- Ga2Co3B3 (space group Cmcm): DFT-r2SCAN (remark: the magnetic order is undecided) maximum local magnetic moment 0.45 Bohr magnetons, net magnetization 0.00 T, magnitude of the spin polarization at the Fermi level 0.00 %, energy of the lowest non-ferromagnetic order relative to the ferromagnetic state -3 meV per magnetic atom
- ZrSc2Ge3 (space group Cmcm): DFT-r2SCAN G 65 GPa, modulus of elasticity 163 GPa